Simulation summary

low-density a-InGaZnO4 model with ρ = 4.75 g·cm⁻³, In atom (with a share of the trapped electrons; neighbours O at 2.13, 2.15, 2.19, 2.22 and 2.46 Å; nearest metal Ga at 2.62 Å; 3.14 Å from the defect) at interstitial H (charge -1; as a hydroxyl; nearest metals Ga at 2.4 Å, Zn at 2.5 Å, In at 2.5 Å, Zn at 3.0 Å and In at 3.0 Å); r²SCAN (remark: not checked against measurements; a learned potential made the glass; it may ionize in a larger cell; metals trap two of the electrons, and in HSE06 such forms are almost never as stable as charge +1; without the cell's charged background, about 0.2 eV higher per unit of positive charge; with the core hole its sign may differ); In 1s binding energy shift without final-state effects, relative to the In average in the defect-free film -0.33 eV; initial-state In 1s core-level binding energy shift relative to the same atom in the defect-free structure -0.45 eV
ZnO (P63mc, #186), H interstitial at the (11-20) prismatic stacking fault, R = 1/2[1-101], q = +1; r²SCAN; Q_Bader(H), lowest-energy fault site 0.56 e; nearest-neighbour distance of H at the lowest-energy site in the fault 0.973 angstrom; Bader charge of H far from the fault 0.53 e; nearest-neighbor distance of H far from the fault 0.965 angstrom
Ruddlesden-Popper Sr2TiO4 with 1 Hf for Ti in 4 formula units, stress-free, space group P4/m; r2SCAN+rVV10 (remark: not checked against measurements); largest oxygen shift from the ideal position 0.26 angstrom
SiHCl2(a) → SiCl2(a) + H(a) on the Si-terminated (111) face of NiSi2; harmonic transition-state theory on optB88-vdW//rev-vdW-DF2 (remark: the same calculation in rev-vdW-DF2 missed its lab check on barriers); log10 k_fwd (s⁻¹) at 200 °C 3.0; log10 k_fwd (s⁻¹) at 300 °C 4.7; log10 k_fwd (s⁻¹) at 400 °C 5.9; log10 of the reverse rate constant in s⁻¹ at 300 °C, per site at unit coverages 6.3
Si(111):H with one H on every top-layer Si atom, after uptake of 0.9 HF per nm², reaction HF(g) → HF(surface, split or whole), 1.15 nm² supercell; r2SCAN+rVV10 (remark: this method missed its lab check on metals; a rebuilt layer, which a real surface needn't reach); mean energy of reaction for building up this coverage from zero -0.48 eV
a-Si3N4 surface bearing 4.3 NH2 groups and 4.3 NH groups per nm², trimethylaluminium adsorbed, surface cell area 1.16 nm²; r2SCAN+rVV10 (remark: one patch of a glass that a learned potential made; the slab has a lower form); nearest-neighbour distance from the molecule's Al to surface N 2.04 angstrom; net Bader charge on the adsorbed molecule 0.01 e
gas-phase dissociative electron attachment e⁻ + SiEtF → SiF + C2H5⁻; B2GP-PLYP-D3(BJ)//ωB97X-D3(BJ) (remark: not checked against measurements); 0 K thermochemical threshold energy 3.28 eV
α-quartz SiO2, gallium atom occupying a silicon lattice site (GaSi), optimal growth conditions for doping, Ga at -3.57 eV and Si at -6.86 eV on a chemical-potential scale where the pure elements are 0; r2SCAN with HSE06 band edges (remark: not converged with the cell's size; not checked against measurements); formation energy at the VBM for charge state -1 4.59 eV; formation energy for E_F in the middle of the band gap 0.69 eV